Computed values

r2SCAN meta-GGA gives an O atom (bonded to 1 In, 1 Ga and 1 Zn; 3.10 Å from the defect) at interstitial H (charge -1; as H on metal; nearest metals Ga at 1.6 Å, In at 2.0 Å, Ga at 2.9 Å, Ga at 3.1 Å and Ga at 3.1 Å) in amorphous InGaZnO4 with a low mass density of 5.24 g cm⁻³ (remark: such values missed their lab check; a learned potential made the glass; usually not the lowest form at this charge) a quadrupole coupling C_Q of ¹⁷O of 5.13 MHz and a field-gradient asymmetry η of 0.86.